{"compound": "Ge3Si", "space_group": "P-6m2", "system": "+3% [0001] uniaxial strain, lateral dimensions fixed", "method": "PBEsol", "min. optical phonon freq. at Γ (imag. as negative) [cm^-1]": 52.68}
{"compound": "cubic SrZrO3", "method": "PBEsol", "density [g cm⁻³]": 5.354, "unit-cell parameter a [angstrom]": 4.128, "experiment": "density 5.48 g/cm³ (cubic, theoretical (X-ray) density), a = 4.154 Å (cubic perovskite, high-temperature phase, stable above 1360 K)"}
{"compound": "As2FeAlS6", "space_group": "R3m", "method": "LDA", "calculated VBM–CBM gap [eV]": 0.00}
{"compound": "SnSSe", "space_group": "I212121", "method": "MACE-MPA-0 (machine-learned potential)", "enthalpy of formation [eV atom⁻¹]": -0.32}
{"compound": "HfNbN2", "space_group": "Pmmn", "method": "PBEsol", "cell volume per atom [Å³ per atom]": 10.9}
{"compound": "BiRuAl2O6", "space_group": "R3", "method": "SevenNet-l3i5 (machine-learned potential)", "single-crystal elastic constant C44 [GPa]": 69.95, "νH": 0.306, "polycrystalline longitudinal sound velocity [km s⁻¹]": 6.033, "transverse wave speed cT in a polycrystalline solid [km s⁻¹]": 3.191, "Debye characteristic temperature from elastic data [K]": 482.2}
{"compound": "InGaN2", "space_group": "P3m1", "system": "-1.2% isotropic strain within the (0001) plane", "method": "PBEsol", "(0001) out-of-plane strain [%]": 0.724}
{"compound": "Sn5Si7", "space_group": "P3m1", "system": "-0.8% isotropic strain within the (10-10) plane", "method": "PBE", "unit-cell parameter c [angstrom]": 20.64, "density [g cm⁻³]": 4.161, "⟨dNN⟩ [angstrom]": 2.497, "minimum first-shell coordination distance d_min of Sn [angstrom]": 2.584, "distance from tin to the furthest atom in its first coordination sphere [angstrom]": 2.849, "(10-10) out-of-plane strain [%]": 0.738}
{"compound": "CsCu2Br3", "space_group": "Cmcm", "system": "on the lattice of CsCu2Cl3", "method": "WC", "remark": "doubtful: it relaxed to a cell whose proportions differ from the given one's by over 8%", "CBM effective mass [m_0]": 0.30}
{"compound": "CaLaTa2O6", "space_group": "Fm-3m", "method": "MACE-MPA-0 (machine-learned potential)", "Voigt–Reuss–Hill shear modulus [GPa]": 45.77, "E_VRH [GPa]": 127.7, "single-crystal elastic constant C11 [GPa]": 372.1, "single-crystal elastic constant C12 [GPa]": 119.4, "single-crystal elastic constant C44 [GPa]": 19.40, "νH": 0.396}
{"compound": "ZrNi4In", "space_group": "F-43m", "method": "SevenNet-l3i5 (machine-learned potential)", "cell volume per atom [Å³ per atom]": 13.7}
{"compound": "CdSiAsCl", "space_group": "P3m1", "system": "at the lattice parameters of CdSiPCl", "method": "LDA", "DOS within ~0.2 eV of EF [states/eV per atom]": 0.309}